According to PBE0@PBE, HfNI (hafnium nitride iodide) (R-3m) has a calculated widest DOS gap near the Fermi level E_F of 2.607 eV and a calculated gap between the highest occupied and lowest unoccupied levels of 2.607 eV.
At the HSE06@PBE level, La4O4SSe (P2/m) shows a calculated band-gap energy of 3.97 eV.